Simulation summary

## hexagonal lanthanum oxide, Cu substituting for La (Cu_La), charge +1, spin 1/2, about C1 symmetry, nucleus: La with 7 O at 2.33 to 2.78 Å, 2.78 Å from the atom with the most spin
PBEsol on HSE06 geometries results
remark: a lower, rearranged state exists; the isotropic part lacks core polarization
¹³⁹La isotropic hyperfine coupling constant: -8.85 MHz
lanthanum-139 axial hyperfine parameter b (with A∥ = a + 2b): -0.66 MHz